Simulation summary

Task: estimate the DD-r²SCAN result for a complex of carbon incorporated on the oxygen sublattice and aluminum incorporated on the hafnium sublattice in ordered Hf₀.₅Zr₀.₅O₂ [Pc, No. 7] (atomically ordered alloy, global-minimum geometry for each charge state q) (remark: the supercell may bias an open shell's anisotropy; not checked against measurements).
Answer: slope of the formation energy with tensile biaxial strain in the (001) plane (charge 0) -7 meV/% and slope of the formation energy with tensile strain under uniaxial stress along [100] (charge 0) 34 meV/%

Q: What does HSE06 give for a vacancy of Si in beta-Si3N4 [P63/m] (in its lowest form at each charge) (remark: the supercell may bias an open shell's anisotropy; not checked against measurements)?
A: The slope of the formation energy with tensile biaxial strain in the (001) plane (charge -1, Fermi level at the valence band top) is 85 meV/%, the slope of the formation energy with tensile strain under uniaxial stress along [100] (charge -1, Fermi level at the valence band top, minimum over orientations) is -54 meV/% and the slope of the formation energy with tensile strain under uniaxial stress along [100] (charge -1, Fermi level at the valence band top, maximum over orientations) is 108 meV/%.

Q: What does r²SCAN give for an aluminum-site vacancy in theta-Al₂O₃ [C2/m, No. 12] (ground-state structure at each charge state q) (remark: the supercell may bias an open shell's anisotropy; not checked against measurements)?
A: The slope of the formation energy with tensile biaxial strain in the (001) plane (charge -2, Fermi level at the valence band top) is 201 meV/% and the slope of the formation energy with tensile strain under uniaxial stress along [100] (charge -2, Fermi level at the valence band top) is -45 meV/%.

Q: What does HSE06 give for osmium incorporated on the hafnium sublattice in m-HfO₂ (ground-state structure at each charge state q) (remark: the supercell may bias an open shell's anisotropy; not checked against measurements)?
A: The slope of the formation energy with tensile biaxial strain in the (001) plane (charge +1, Fermi level at the valence band top) is 144 meV/% and the slope of the formation energy with tensile strain under uniaxial stress along [100] (charge +1, Fermi level at the valence band top) is 44 meV/%.